Simulation summary

the In2 Ni1 Sc2 Sn4(100) surface (space group Cmmm, no. 65) (6.3 Å film) was studied in HSE06 hybrid DFT, where its near-Fermi-level density of states (DOS, window half-width ≈ 0.2 eV) equals 0.507 states/eV per atom. The (100) surface of AgAl8 (space group I4/mmm) (12.8 Å film) was studied in DFT (PBEsol), where its near-Fermi-level density of states (DOS, window half-width ≈ 0.2 eV) equals 0.442 states/eV per atom. Within N12, the Ni7 Pt3(110) surface (space group Pmm2, no. 25) (8.4 Å film) is found to have a near-Fermi-level density of states (DOS, window half-width ≈ 0.2 eV) of 1.727 states/eV per atom, a near-EF spin polarization of -64.71 % and a maximum spin magnetic moment on a single atom of 0.750 μB. C2 Ni1 Pu1 (space group Amm2, no. 38) was studied in rVV10, where its near-Fermi-level density of states (DOS, window half-width ≈ 0.2 eV) equals 1.159 states/eV per atom, its ⟨vF⟩ equals 1.153 10⁵ m/s, its near-EF spin polarization equals 74.07 % and its maximum spin magnetic moment on a single atom equals 4.513 μB. Within r2SCAN+rVV10, the (0001) surface of NiSn3 (space group P63/m) (7.9 Å film) (remark: doubtful) is found to have a near-Fermi-level density of states (DOS, window half-width ≈ 0.2 eV) of 0.541 states/eV per atom. Within TM, the (11-20) surface of Be2Hf (space group P6/mmm) (11.3 Å film) is found to have a near-Fermi-level density of states (DOS, window half-width ≈ 0.2 eV) of 0.874 states/eV per atom. the Al3 Co1(0001) surface (space group P6_3/mmc, no. 194) (15.0 Å film) was studied in DFT (PBEsol), where its near-Fermi-level density of states (DOS, window half-width ≈ 0.2 eV) equals 0.507 states/eV per atom. Within DFT (PBEsol), the Mn1 Se8 Ti4(001) surface (space group F-43m, no. 216) (10.4 Å film) is found to have a near-Fermi-level density of states (DOS, window half-width ≈ 0.2 eV) of 0.483 states/eV per atom, a near-EF spin polarization of -3.04 % and a maximum spin magnetic moment on a single atom of 3.984 μB. the lanthanum titanium trioxide(100) surface (space group C2/m, no. 12) (13.1 Å film) was studied in DFT (PBEsol), where its near-Fermi-level density of states (DOS, window half-width ≈ 0.2 eV) equals 0.239 states/eV per atom. The (10-10) surface of Sc3RhNi2Sn3 (space group P-62m) (18.8 Å film) was studied in BEEF-vdW, where its near-Fermi-level density of states (DOS, window half-width ≈ 0.2 eV) equals 0.550 states/eV per atom. Ag1 Zr5 (space group P4/mmm, no. 123) was studied in v2-sregTM, where its near-Fermi-level density of states (DOS, window half-width ≈ 0.2 eV) equals 1.112 states/eV per atom. Within r2SCAN-L, Ba3Cu2Si4 (space group C2/m) is found to have a near-Fermi-level density of states (DOS, window half-width ≈ 0.2 eV) of 0.599 states/eV per atom. the In1 N1 Sc2(001) surface (space group Cmcm, no. 63) (11.2 Å film) was studied in r2SCAN meta-GGA, where its near-Fermi-level density of states (DOS, window half-width ≈ 0.2 eV) equals 0.552 states/eV per atom. Within r2SCAN+SOC, the cobalt sulfarsenide(010) surface (space group Pmn2_1, no. 31) (9.1 Å film) is found to have a near-Fermi-level density of states (DOS, window half-width ≈ 0.2 eV) of 0.273 states/eV per atom. the Co4 Ni1(010) surface (space group Immm, no. 71) (3.5 Å film) was studied in DFT (PBEsol), where its near-Fermi-level density of states (DOS, window half-width ≈ 0.2 eV) equals 1.342 states/eV per atom, its near-EF spin polarization equals -74.94 % and its maximum spin magnetic moment on a single atom equals 1.821 μB. A slab model of the (100) surface of chromium monoboride (about 9 Å thick, with Mo for the outermost Cr) was studied in HSE06 hybrid DFT, where its near-Fermi-level density of states (DOS, window half-width ≈ 0.2 eV) equals 0.364 states/eV per atom. Within r2SCAN meta-GGA, the (100) surface of Ni2GaGe2 (space group Pmmn) (4.0 Å film) is found to have a near-Fermi-level density of states (DOS, window half-width ≈ 0.2 eV) of 0.523 states/eV per atom. Within HSE06 hybrid DFT, the Co1 Fe1 Ni3(001) surface (space group Cmcm, no. 63) (5.2 Å film) (remark: doubtful: the cells may be in different spin or electronic states, so their differences needn't come from the stated change) is found to have a near-Fermi-level density of states (DOS, window half-width ≈ 0.2 eV) of 0.175 states/eV per atom, a near-EF spin polarization of 50.10 % and a maximum spin magnetic moment on a single atom of 3.383 μB. Ni3 Ru4 (space group C2/m, no. 12) was studied in r2SCAN meta-GGA, where its near-Fermi-level density of states (DOS, window half-width ≈ 0.2 eV) equals 1.046 states/eV per atom. A slab model of the (100) surface of Sc3 Se1 Si1 (about 15 Å thick (on the ordered crystal's own axes), with Fe for the outermost Sc) was studied in HSE06 hybrid DFT, where its near-Fermi-level density of states (DOS, window half-width ≈ 0.2 eV) equals 0.367 states/eV per atom, its near-EF spin polarization equals 13.72 % and its maximum spin magnetic moment on a single atom equals 2.607 μB. the Mg1 Ti2 Zr3(110) surface (space group P4/mmm, no. 123) (6.4 Å film) was studied in HSE06 hybrid DFT, where its near-Fermi-level density of states (DOS, window half-width ≈ 0.2 eV) equals 1.181 states/eV per atom. Within DFT-LDA, the Al4 Pt2 Ru1(10-11) surface (space group R-3m, no. 166) (10.8 Å film) is found to have a near-Fermi-level density of states (DOS, window half-width ≈ 0.2 eV) of 0.393 states/eV per atom. RuSn4 (space group Ccce) was studied in HSE06 hybrid DFT, where its near-Fermi-level density of states (DOS, window half-width ≈ 0.2 eV) equals 0.445 states/eV per atom. Within SOGGA, a slab model of the (100) surface of nickel disulfide (about 9 Å thick, with Se for the outermost S) is found to have a near-Fermi-level density of states (DOS, window half-width ≈ 0.2 eV) of 0.676 states/eV per atom. Within r2SCAN meta-GGA, the Bi2 Co1 Hf4(101) surface (space group I4/mcm, no. 140) (11.5 Å film) is found to have a near-Fermi-level density of states (DOS, window half-width ≈ 0.2 eV) of 0.753 states/eV per atom. the Ga2 Mg1 Ti2(100) surface (space group P4/mbm, no. 127) (10.4 Å film) was studied in DFT-LDA, where its near-Fermi-level density of states (DOS, window half-width ≈ 0.2 eV) equals 0.942 states/eV per atom. Ag2 Al3 (space group R-3m, no. 166) was studied in r2SCAN+D4, where its near-Fermi-level density of states (DOS, window half-width ≈ 0.2 eV) equals 0.311 states/eV per atom. Within DFT (PBEsol), a slab model of the (101) surface of Au4 Fe1 (about 8 Å thick ({551} on the underlying cubic axes)) is found to have a near-Fermi-level density of states (DOS, window half-width ≈ 0.2 eV) of 0.632 states/eV per atom, a near-EF spin polarization of -43.45 % and a maximum spin magnetic moment on a single atom of 3.069 μB. Within r2SCAN meta-GGA, the Co2 Mg3 Y2(100) surface (space group Cmmm, no. 65) (3.7 Å film) is found to have a near-Fermi-level density of states (DOS, window half-width ≈ 0.2 eV) of 0.625 states/eV per atom, a near-EF spin polarization of -15.76 % and a maximum spin magnetic moment on a single atom of 1.512 μB. The (110) surface of TiFe2Al (space group Fm-3m) (8.1 Å film) was studied in DFT (PBEsol), where its near-Fermi-level density of states (DOS, window half-width ≈ 0.2 eV) equals 0.974 states/eV per atom, its near-EF spin polarization equals -46.80 % and its maximum spin magnetic moment on a single atom equals 1.598 μB. Al3 La3 Si1 (space group Imm2, no. 44) was studied in r2SCAN meta-GGA, where its near-Fermi-level density of states (DOS, window half-width ≈ 0.2 eV) equals 0.699 states/eV per atom. The (11-20) surface of CoCu5Sn6 (space group R-3) (10.6 Å film) was studied in HSE03 (remark: doubtful), where its near-Fermi-level density of states (DOS, window half-width ≈ 0.2 eV) equals 0.494 states/eV per atom.